InGaB₂Sb₄ (space group Amm2) | HISS | theoretical band gap 0.15 eV
B₂AsN (space group P4̄m2) | r2SCAN | theoretical band gap 0.17 eV
Mg₃Ta₂NbPt₆ (space group Cmmm) | HSEsol | theoretical band gap 0.00 eV
GaNbO₄ (gallium niobate) (space group F4̄3m) | r2SCANh | theoretical band gap 6.44 eV